First-principles data

When a two-dimensional (2D) nanosheet of ScTeCl (in-plane uniaxial ε = +3.6%, ⊥ shortest lattice translation, other dimensions kept constant) is calculated with DFT (LDA), the CBM depth below vacuum is 5.1 eV.
We ran DFT-PBEsol on a two-dimensional (2D) nanosheet of SnPtSSe3 (remark: doubtful) and found that its CBM depth below vacuum is 4.7 eV.
When a two-dimensional (2D) nanosheet of GeSSe is calculated with vdW-DF-C09 (remark: doubtful), the CBM depth below vacuum is 5.6 eV.
When a two-dimensional (2D) nanosheet of ZrSe2 is calculated with DFT-r2SCAN, the CBM depth below vacuum is 5.1 eV.